## Zr3Pt3Sb4 [I-43d], Ni on Pt's site
the study of a defect (r²SCAN, against HSE06's band edges) results
formation energy of the defect with the Fermi level at mid-gap, under growth conditions that favour it: -0.05 eV

## Ba7SrTi8O24 [I4mm, No. 107], O self-interstitial
the study of a defect (r²SCAN, against HSE06's band edges) results
formation energy of the defect with the Fermi level at mid-gap, under growth conditions that favour it: 2.75 eV
formation energy of the interstitial with the Fermi level at midgap, referenced to the pure element: 1.65 eV

## Sr7V4Te12O41 [P-1], Cr on Te's site
the study of a defect (r²SCAN, against HSE06's band edges) results
formation energy of the defect with the Fermi level at mid-gap, under growth conditions that favour it: 1.49 eV

## kyanite (Al2SiO5), Ga in an interstitial position
the study of a defect (r²SCAN, against HSE06's band edges) results
formation energy of the defect with the Fermi level at mid-gap, under growth conditions that favour it: 5.47 eV
formation energy of the interstitial with the Fermi level at midgap, referenced to the pure element: 5.47 eV

## CuGaOS [P2_1/c, No. 14], Co in an interstitial position
the study of a defect (r²SCAN, against HSE06's band edges) results
formation energy of the defect with the Fermi level at mid-gap, under growth conditions that favour it: 1.88 eV
formation energy of the interstitial with the Fermi level at midgap, referenced to the pure element: 1.41 eV

## orthorhombic inverse perovskite Ca3SiO [Pnma, No. 62], P in an interstitial position
the study of a defect (r²SCAN, against HSE06's band edges) results
formation energy of the defect with the Fermi level at mid-gap, under growth conditions that favour it: 2.09 eV
formation energy of the interstitial with the Fermi level at midgap, referenced to the pure element: -0.55 eV

## K3InAs2 [Ibam, No. 72], H in an interstitial position
the study of a defect (r²SCAN+rVV10, against HSE06's band edges) results
formation energy of the defect with the Fermi level at mid-gap, under growth conditions that favour it: 0.87 eV

## alacranite (As8S9), Sn substituting for As
the study of a defect (r²SCAN+rVV10, against HSE06's band edges) results
formation energy of the defect with the Fermi level at mid-gap, under growth conditions that favour it: 1.27 eV

## Ca2ZrO4 [Pbam, No. 55], Li in an interstitial position
the study of a defect (r²SCAN, against HSE06's band edges, with one trapped carrier's self-interaction removed) results
formation energy of the defect with the Fermi level at mid-gap, under growth conditions that favour it: -0.32 eV
formation energy of the interstitial with the Fermi level at midgap, referenced to the pure element: -0.54 eV

## ordered Hg0.75Cd0.25Se [Pmn2_1, No. 31], Se self-interstitial
the study of a defect (r²SCAN, against HSE06's band edges) results
formation energy of the defect with the Fermi level at mid-gap, under growth conditions that favour it: 0.59 eV
formation energy of the interstitial with the Fermi level at midgap, referenced to the pure element: 0.59 eV

## beta-indium monoselenide, Au substituting for In
the study of a defect (r²SCAN+rVV10, against HSE06's band edges) results
formation energy of the defect with the Fermi level at mid-gap, under growth conditions that favour it: 1.54 eV

## ordered CdTe0.75Se0.25 [P-43m, No. 215], N substituting for Te
the study of a defect (r²SCAN+rVV10, against HSE06's band edges) results
formation energy of the defect with the Fermi level at mid-gap, under growth conditions that favour it: 2.82 eV

## 12R-PbI2 [R-3m], interstitial H
the study of a defect (r²SCAN+rVV10, against HSE06's band edges) results
formation energy of the defect with the Fermi level at mid-gap, under growth conditions that favour it: 2.10 eV

## wurtzite InAs [P63mc], interstitial Fe
the study of a defect (r²SCAN+rVV10, against HSE06's band edges) results
formation energy of the defect with the Fermi level at mid-gap, under growth conditions that favour it: 1.83 eV
formation energy of the interstitial with the Fermi level at midgap, referenced to the pure element: 1.83 eV

## lead(IV) sulfide [I4/mcm, No. 140], Fe in an interstitial position
the study of a defect (r²SCAN, against HSE06's band edges) results
formation energy of the defect with the Fermi level at mid-gap, under growth conditions that favour it: 2.37 eV

## dibismuth trimolybdenum dodecaoxide [P2_1/c, No. 14], Ag in an interstitial position
the study of a defect (r²SCAN, against HSE06's band edges) results
formation energy of the defect with the Fermi level at mid-gap, under growth conditions that favour it: -0.34 eV
formation energy of the interstitial with the Fermi level at midgap, referenced to the pure element: -0.34 eV